According to r²SCAN, Li₂ScTa (Pmm2) (uniaxial strain ∥ [100]: +1.5%, transverse dimensions constant) has a mean carrier speed at the Fermi energy of 3.506 10⁵ m/s.
According to r²SCAN, CrB-type YbSi (Cmcm) (remark: doubtful) has a mean carrier speed at the Fermi energy of 0.754 10⁵ m/s.
At the PBEsol level, AuCu3-type YSn₃ (uniaxial [111] strain of -1.2%) shows a mean carrier speed at the Fermi energy of 7.141 10⁵ m/s, a strain energy of 0.975 meV atom⁻¹ and a uniaxial stress (tension positive) of -0.983 GPa.
According to LAK, TiMoN2 (P-3m1) (at 15 GPa) (remark: doubtful) has a mean carrier speed at the Fermi energy of 3.635 10⁵ m/s.